Simulation summary

Compound	Symmetry	Functional	Remark	Formation energy [eV per atom]	measured
ZrNiAl	P-62m	PET-OMat-S (machine-learned potential)	-	-0.7	-
trigonal InSnGaF6	#143	r2SCAN+rVV10	doubtful	-2.5	-
cubic ScZrRuIr	#216	HSE06 hybrid DFT	doubtful: it includes the strain energy of another functional's geometry	-1.1	-
tetragonal DyCuSb2	#129	MS-B86bl	doubtful: it includes the strain energy of another functional's geometry	-0.7	-
tetragonal TiRhPtAu	#119	PET-MAD-S 1.6 (machine-learned potential)	-	-0.7	-
rhombohedral Bi6TeO12	#148	MS-PBEl	doubtful: it includes the strain energy of another functional's geometry	-1.1	-
orthorhombic CdHg2STe2	#44	rev-vdW-DF2	doubtful: it includes the strain energy of another functional's geometry	-0.2	-
cubic V3Mn	#225	r2SCAN meta-GGA	-	-0.1	-
cubic Ta5V3Mo4Os4	#215	SevenNet-l3i5 (machine-learned potential)	-	-0.4	-
bixbyite diindium trioxide	#206	vdW-DF-cx	doubtful: it includes the strain energy of another functional's geometry	-1.7	formation enthalpy = -930.9 kJ/mol (298 K)
V3B2	P4/mbm	PET-OMat-S (machine-learned potential)	-	-0.7	formation enthalpy = -303.76 kJ/mol (298 K)
monoclinic Rh2Pt4In3Sn5	#6	PET-OMat-S (machine-learned potential)	-	-0.5	-
tetragonal Mg2Zn3Se5	#119	PET-MAD-S 1.6 (machine-learned potential)	-	-1.1	-
CsK2OCl	P4/mbm	r2SCAN meta-GGA	-	-1.6	-
orthorhombic Ti3Rh6Sn2Ge	#71	SG4	-	-0.8	-
orthorhombic VMo	#59	DFT-LDA	-	-0.1	-